Calculated properties

1. Sn3MoS6Se2 in C2/m, at 3 GPa: LDA mean density of states in a window of roughly ±0.4 eV centred on E_F 0.531 states/eV per atom
2. Mn2U in Cmcm: HSE06 mean density of states in a window of roughly ±0.4 eV centred on E_F 0.822 states/eV per atom
3. In6AgCuNi4 in P2/m: vdW-DF2 mean density of states in a window of roughly ±0.4 eV centred on E_F 0.459 states/eV per atom
4. SnY4PTe2 in Cmmm, P2/m order with 62% unlike pairs: r²SCAN+SOC mean density of states in a window of roughly ±0.4 eV centred on E_F 0.330 states/eV per atom
5. GaZn3In4Zr8 in I4/mmm: PBEsol mean density of states in a window of roughly ±0.4 eV centred on E_F 0.689 states/eV per atom
6. TaTi2Mo3 in I4/mmm: PBEsol mean density of states in a window of roughly ±0.4 eV centred on E_F 1.294 states/eV per atom, shear modulus (VRH average) 38.17 GPa, isotropic Young's modulus in the Voigt–Reuss–Hill (VRH) scheme 107.8 GPa, single-crystal elastic constant C11 254.4 GPa, single-crystal elastic constant C12 195.7 GPa, single-crystal elastic constant C13 162.2 GPa
7. MgIr2S6 in Cmmm: PBEsol mean density of states in a window of roughly ±0.4 eV centred on E_F 0.736 states/eV per atom
8. Bi2CoBa in Cmcm, spins alternating (100) planes: PBEsol mean density of states in a window of roughly ±0.4 eV centred on E_F 0.775 states/eV per atom, highest spin moment of any atom 0.000 Bohr magnetons, energy difference ΔE relative to the calculation started from ferromagnetic (FM) order 4.52 meV per Co atom
9. VIrGe in P-42m: PBEsol mean density of states in a window of roughly ±0.4 eV centred on E_F 0.461 states/eV per atom, shear modulus (VRH average) 65.29 GPa, isotropic Young's modulus in the Voigt–Reuss–Hill (VRH) scheme 176.2 GPa, single-crystal elastic constant C11 269.8 GPa, single-crystal elastic constant C12 167.0 GPa, single-crystal elastic constant C13 156.8 GPa
10. Cu5Sn2S7 in C2, +2.4% biaxial strain in the (100) plane: HSE06 mean density of states in a window of roughly ±0.4 eV centred on E_F 0.304 states/eV per atom
11. Mo2W5Nb in I4/mmm: PBEsol mean density of states in a window of roughly ±0.4 eV centred on E_F 0.465 states/eV per atom
12. NiPt9Mg2 in P4/mmm: r²SCAN+rVV10 mean density of states in a window of roughly ±0.4 eV centred on E_F 0.916 states/eV per atom
13. SiCoGe in Pnma: LDA mean density of states in a window of roughly ±0.4 eV centred on E_F 0.594 states/eV per atom
14. Y6AsP4Bi in C2/m, -0.8% uniaxial strain along [001]: mBEEF mean density of states in a window of roughly ±0.4 eV centred on E_F 0.097 states/eV per atom
15. CoCu2S3 in Pmmn: LDA mean density of states in a window of roughly ±0.4 eV centred on E_F 0.718 states/eV per atom
16. In3B3N4As2 in Amm2: LDA mean density of states in a window of roughly ±0.4 eV centred on E_F 0.182 states/eV per atom
17. CuZrF6 in P21/c: LDA (VWN) mean density of states in a window of roughly ±0.4 eV centred on E_F 0.216 states/eV per atom, highest spin moment of any atom 0.000 Bohr magnetons
18. Al2FeLa3O9 in Cmmm, +1.6% uniaxial strain along [010], other dimensions held: PBEsol mean density of states in a window of roughly ±0.4 eV centred on E_F 0.210 states/eV per atom, spin polarisation in the vicinity of the Fermi level -77.35 %, highest spin moment of any atom 1.059 Bohr magnetons
19. PdCo3Fe in P1, Cm order: HSE12 mean density of states in a window of roughly ±0.4 eV centred on E_F 0.229 states/eV per atom, spin polarisation in the vicinity of the Fermi level -17.08 %, highest spin moment of any atom 3.401 Bohr magnetons
20. IrCo2AgAl4 in C2/m, R-3m order: BEEF-vdW mean density of states in a window of roughly ±0.4 eV centred on E_F 0.546 states/eV per atom
21. C10H4Sb2S2 in P2_1/c: LDA mean density of states in a window of roughly ±0.4 eV centred on E_F 0.091 states/eV per atom
22. Co3AuSn2 in P-3m1, spins ferromagnetic: mTASK mean density of states in a window of roughly ±0.4 eV centred on E_F 0.554 states/eV per atom, spin polarisation in the vicinity of the Fermi level -50.21 %, highest spin moment of any atom 1.537 Bohr magnetons
23. Ti2WNbO8 in C222: LDA mean density of states in a window of roughly ±0.4 eV centred on E_F 0.448 states/eV per atom
24. FeCoNi in Pnma: PBEsol mean density of states in a window of roughly ±0.4 eV centred on E_F 1.308 states/eV per atom, spin polarisation in the vicinity of the Fermi level -25.86 %, shear modulus (VRH average) 83.56 GPa, isotropic Young's modulus in the Voigt–Reuss–Hill (VRH) scheme 222.7 GPa, highest spin moment of any atom 2.490 Bohr magnetons, Poisson's ratio from the Hill-averaged bulk and shear moduli 0.333; vs lab value: FeCoNi (Fm-3m): Poisson's ratio = 0.35 (polycrystal); FeCoNi (fcc, Fm-3m): shear modulus = 62.1 GPa, Young's modulus = 162.3 GPa (tensile test)
25. Sn6Ge7Pb3 in Pm, at 2 GPa: optB88-vdW mean density of states in a window of roughly ±0.4 eV centred on E_F 0.219 states/eV per atom
26. Cu2LaSrGe12 in I4/mmm: AM05 mean density of states in a window of roughly ±0.4 eV centred on E_F 0.409 states/eV per atom
27. Ti3ZrTe8 in R-3m: LDA (remark: doubtful) mean density of states in a window of roughly ±0.4 eV centred on E_F 0.509 states/eV per atom
28. Pd8Fe2Nb in C2/m: HSE06 mean density of states in a window of roughly ±0.4 eV centred on E_F 0.400 states/eV per atom, spin polarisation in the vicinity of the Fermi level -11.46 %, highest spin moment of any atom 3.546 Bohr magnetons
29. Co2PuSi2 in Fmmm: WC mean density of states in a window of roughly ±0.4 eV centred on E_F 1.670 states/eV per atom, highest spin moment of any atom 4.645 Bohr magnetons
30. Ir2Cu2Ag2Ni in P1, Cm order with 46% unlike pairs: EV93 (remark: doubtful: the average over energy may be far from the value at the Fermi level itself, and can even change the other way) mean density of states in a window of roughly ±0.4 eV centred on E_F 0.835 states/eV per atom
31. V9Se8 in P1: OFR2 mean density of states in a window of roughly ±0.4 eV centred on E_F 0.646 states/eV per atom
32. VSe2 in P-3m1, spins alternating (0001) planes: AM05+SOC mean density of states in a window of roughly ±0.4 eV centred on E_F 0.675 states/eV per atom, highest spin moment of any atom 0.208 Bohr magnetons, maximum absolute site-resolved orbital moment m_orb 0.002 Bohr magnetons